Simulation summary

According to r²SCAN+rVV10, Cu2 Hf1 Na2 S4 (C2/m, monoclinic) has a D_calc of 4.91 g/cm³, a decomposition energy (negative if stable) of 7 meV/atom and a cohesive energy of 4.50 eV/atom.
According to r²SCAN, InP3O9 (indium metaphosphate) (Cc, monoclinic) has a total magnetic moment per atom of 0.00 μB per atom.
At the r²SCAN level, cubic silver tungsten oxide shows a bulk modulus of 84 GPa.
According to r²SCAN, Co5 Ga6 Mn1 (Immm, orthorhombic) has a formation enthalpy of -0.17 eV/atom.
At the r²SCAN, for the best-conducting or the mean polarisation level, Sr3 Zn8 (Immm, orthorhombic) shows a lowest plasmon energy (best-conducting or mean polarization) of 10.49 eV.
According to r²SCAN, the (203) face of Ag1 S1 Sc3 (Pnma, orthorhombic) has a work function of 3.42 eV.
According to r²SCAN+rVV10, RbCdScTe3 (Cmcm) (remark: with a line 82% as strong at 78 cm⁻¹) has a wavenumber of the most intense Raman band in the region above 50 cm⁻¹ of 136 cm^-1.
At the r²SCAN level, As4 Ba3 Pt4 (Immm, orthorhombic) shows a G-modulus of 37 GPa and a Young's modulus of 96 GPa.
According to r²SCAN, the (100) face of F1 O7 Ru1 Ta2 (Cmmm, orthorhombic) has a surface formation energy of 0.72 J/m2.
At the r²SCAN level, the (310) surface of Mo3Re2C (P4132) shows a work function of 4.65 eV.
At the r²SCAN level, Cr3 Mg2 S8 Sc1 (R-3m, rhombohedral) shows a maximum on-site magnetic moment of 2.79 μB, a spontaneous magnetization of 0.00 T and a ferromagnetic stabilization energy relative to the lowest competing magnetic order of -2 meV per magnetic atom.
According to Boltzmann equation in r²SCAN, with K's mass set to 133, Hf5 K4 O12 (P-3m1, trigonal) (temperature: 300, mass of: K, mass: 133.0) has an average lattice thermal conductivity at 300 K (BTE, r2SCAN) with the atomic mass of one element changed of 3.19 W/m·K, a largest eigenvalue of κ_lat (r2SCAN, phonon BTE, T = 300 K, one element's mass altered) of 3.69 W/m·K, a smallest principal component of the lattice thermal conductivity tensor at 300 K from the Boltzmann transport equation with r²SCAN and a modified mass for one element of 2.20 W/m·K, a ratio of maximum to minimum directional lattice thermal conductivity at 300 K from the Boltzmann transport equation with r2SCAN and an altered atomic mass for one element of 1.68, a direction-averaged κ_L at 300 K without isotope scattering (r2SCAN phonon BTE, modified atomic mass for one element) of 3.21 W/m·K and a mean fractional linewidth ⟨Γ/ω⟩ at T = 300 K from the phonon BTE (r2SCAN, one element assigned a different mass) of 2.79 %.
At the r²SCAN level, N2 Pr1 Zr1 (R-3m, rhombohedral) shows a bulk modulus of 198 GPa.
According to PBEsol, Ir2 P1 Y1 (I41/amd, tetragonal) has a formation enthalpy of -1.01 eV/atom.
At the r²SCAN level, Al1 B2 O6 Sc1 (R-3, rhombohedral) shows a lattice thermal conductivity along the most conductive direction at 300 K (r2SCAN) of 22.80 W/m·K.
At the r²SCAN level, Li2ZnSnS4 (Pmn21) shows a theoretical band gap of 2.35 eV. Experimentally, Li2ZnSnS4 (phase not stated) has a band gap of 2.87 eV.